Computed values

* RaSnF6 (space group F-43m): r2SCAN meta-GGA bulk modulus 25 GPa
* FrK2As (space group Fm-3m): r2SCAN meta-GGA bulk modulus 16 GPa
* Mn2(NH3)(NH2)N (space group P-1): r2SCAN+rVV10 bulk modulus 43 GPa
* CmTeI (space group Pmmn): r2SCAN+rVV10 bulk modulus 21 GPa
* Fe2IrGa (space group P4/mmm): r2SCAN meta-GGA bulk modulus 205 GPa
* Cs3AgO (space group P6_3/mmc): r2SCAN meta-GGA bulk modulus 8 GPa
* Cs2HgO2 (space group I4/mmm): r2SCAN meta-GGA bulk modulus 25 GPa
* Ti2NbMn4Al (space group P4/mmm): r2SCAN meta-GGA bulk modulus 43 GPa